Compound	Symmetry	Theory	Result
tetragonal CeEuV2O8	I-4m2, tetragonal	DFT-r2SCAN	nearest neighbours (V–O) 1.71 Å; nearest neighbours (Ce–O) 2.39 Å; nearest neighbours (Eu–O) 2.41 Å
orthorhombic Li5Cu4P6	Immm, orthorhombic	DFT-r2SCAN	nearest neighbours (P–P) 2.16 Å; nearest neighbours (Cu–P) 2.30 Å; nearest neighbours (Li–P) 2.58 Å
monoclinic Cs(BF4)2	C2/m, monoclinic	DFT-r2SCAN	nearest neighbours (B–F) 1.37 Å; nearest neighbours (Cs–F) 3.09 Å
orthorhombic LaY3	Cmcm, orthorhombic	DFT-r2SCAN	nearest neighbours (Y–Y) 3.62 Å; nearest neighbours (La–La) 3.65 Å